PBEsol ΔSCF on HSE06 geometries run on HfO2/SiO2 gate stack on Si(110), O atom (bonded to 3 Hf at 1.99 to 2.05 Å; 2.8 Å from the defect's centre; 1.5 Å into the amorphous HfO2 from the SiO2/HfO2 interface nearest the channel's upper face) at an O vacancy (charge 0; 0.9 Å into the amorphous HfO2 from the SiO2/HfO2 interface nearest the channel's upper face) in a stack (remark: atoms' shifts narrowly missed their lab check; one small model of the interface; includes this model's interface dipole) finished: O 1s XPS chemical shift from the mean line inside the amorphous SiO2 on the top face of the channel in the defect-free stack = -1.60 eV, O 1s initial-state shift relative to the mean line in the amorphous SiO2 atop the channel, without the defect = -0.47 eV, relaxation (final-state) component of the O 1s BE shift with respect to the mean line in the undefected amorphous SiO2 on the channel's upper face = -1.13 eV
DD-PBE0 on HSE06 geometries run on ordered Hf0.5Zr0.5O2 (Pc), point defect Ta_Hf, polar orthorhombic phase, Hf and Zr in alternate (001) planes, charge 0, spin 1/2, about C1 symmetry, nucleus: Zr with 7 O at 2.04 to 2.26 Å, 3.92 Å from the atom with the most spin (remark: hardly checked against measurements for such a metal; the isotropic part lacks core polarization) finished: ⁹¹Zr anisotropic hyperfine coupling constant b (A∥ = a + 2b) = -0.77 MHz
PBEsol on HSE06 geometries run on monoclinic ZrO2, Nb_Zr-C_O, charge -2, spin 1/2, on the O site with 4 Zr at a mean 2.21 Å, about C1 symmetry, nucleus: Zr with 6 O at 2.08 to 2.30 Å and 1 C at 2.15 Å, 3.3 Å from the atom with the most spin finished: local spin population from Voronoi analysis = 0.002 electrons
G0W0@ωB97X-D3(BJ)//ωB97X-D3(BJ) run on gaseous AlMe2(hfac), name: (hexafluoroacetylacetonato)dimethylaluminium (remark: not checked against measurements) finished: negative of the energy of occupied level 8 relative to vacuum, counted from the highest, degenerate levels grouped = 14.9 eV, negative of the energy of occupied level 9 relative to vacuum, counted from the highest, degenerate levels grouped = 15.6 eV, negative of the energy of occupied level 10 relative to vacuum, counted from the highest, degenerate levels grouped = 15.8 eV, negative of the energy of occupied level 11 relative to vacuum, counted from the highest, degenerate levels grouped = 16.5 eV, negative of the energy of occupied level 12 relative to vacuum, counted from the highest, degenerate levels grouped = 16.7 eV, negative of the energy of occupied level 13 relative to vacuum, counted from the highest, degenerate levels grouped = 17.4 eV
r²SCAN on HSE06 geometries run on polar orthorhombic HfO2 (Pca21), La_Hf-La_Hf, charge -1, spin 1/2, about C1 symmetry, nucleus: O with 3 Hf at 2.13 to 2.23 Å and 1 O at 2.25 Å, with the most spin (remark: this charge is never the stable one; the defect's images may have set the spin's place; the electron may be partly the host's own) finished: nuclear quadrupole coupling constant of ¹⁷O = -7.09 MHz, local spin population from Voronoi analysis = 0.494 electrons
DFT-PBEsol run on Co (P63/mmc), under a constant hydrostatic pressure of 4 GPa, in shear on (0001) along [1-100], other stresses relaxed, stress and strain counted from the hydrostatic state finished: net magnetisation per cell of 2 atoms at 0% shear deformation = 3.12 μ_B, net magnetisation per cell of 2 atoms at 1.4% shear deformation = 3.12 μ_B, net magnetisation per cell of 2 atoms at 3.5% shear deformation = 3.12 μ_B, net magnetisation per cell of 2 atoms at 7% shear deformation = 3.13 μ_B, net magnetisation per cell of 2 atoms at 8.8% shear deformation = 3.14 μ_B, net magnetisation per cell of 2 atoms at 9.5% shear deformation = 3.14 μ_B
LC-ωPBE-D3(BJ)/SMD//B3LYP-D4 run on the aqueous reaction SiF2(CH3)(OSiH3) + H3PO4 → SiF2(CH3)(OP(O)(OH)2) + SiH3(OH), undissociated molecules at 1 mol/L in pure water, no explicit solvent (remark: checked against only a few measurements) finished: free energy of reaction ΔGr (T = 25 °C) = 17.3 kJ/mol
DFT-r2SCAN run on 4H-SiC (P63mc), vacancy of Si next to interstitial F, on the hexagonal site of Si, net spin 1 μB at charge 0 and 2 μB at charge -1 (remark: the spin is unsure; may be a broken-symmetry spin state) finished: ΔQ (0/-1) = 0.62 amu^½ Å, peak atomic displacement for the 0/-1 charge-state pair = 0.06 angstrom
one-shot HSE06 on r²SCAN+rVV10 orbitals and geometries run on free-standing (-111) slab of monoclinic (P21/c) Hf0.5Zr0.5O2 with 6 cation layers, Hf and Zr in alternate planes, bare, doped with 1 La for Hf and 1 F for O per 44 Å² cell, dopants in the second cation layer (remark: the same calculation in r2SCAN+rVV10 missed its lab check) finished: ΔE_seg referenced to the film's central layers (negative if exothermic) = -0.016 eV per La
RPBE on r²SCAN+rVV10 geometries run on (001)-oriented polar orthorhombic Hf0.5Zr0.5O2 (space group Pca2_1) between short-circuited titanium-terminated TiN(111) electrodes, 8 cation planes thick, ordered alloy, rock-salt TiN strained to fit the film, abrupt single-domain model, polarization counted from cubic fluorite, with 1 O added for each outermost cation at its top interface, polarized away from the top interface (remark: the same calculation in HSE06 missed its lab check; the film became distorted at an interface) finished: electron barrier height for polarization directed toward the interface = 0.30 eV
DFT-r2SCAN run on Si2N2O (Cmc21), P on Si's site next to P on Si's site, charge 0, C1 symmetry, atom: the defect's P, with 3 N and 1 O as neighbours finished: single-atom spring constant k_max along the stiffest direction with all other atoms clamped = 71.6 eV/Å², on-site force constant along the intermediate principal axis (all other atoms fixed) = 45.8 eV/Å², self-force constant along the softest principal axis with the rest of the lattice frozen = 40.3 eV/Å²
HSE06 on r²SCAN geometries run on In-Ga-O in the amorphous phase (In:Ga at. ratio 1:5), O atom (bonded to 3 Ga; to 1 In and 2 Ga without the defect; 2.00 Å from the defect) at an O vacancy with one H 3.0 Å away (charge -1; as H on metal; the missing O was bonded to 3 Ga; the metals nearest to the vacant site are Ga at 1.4 Å, Ga at 1.7 Å, Ga at 2.2 Å, Ga at 3.5 Å and Ga at 3.5 Å) (remark: such values missed their lab check; a learned potential made the glass; metals trap two of the electrons, and in HSE06 such forms are almost never as stable as charge +1; includes a lasting rearrangement of the glass; the sign means little, as η is near 1) finished: C_Q (e²qQ/h) of ¹⁷O = 4.51 MHz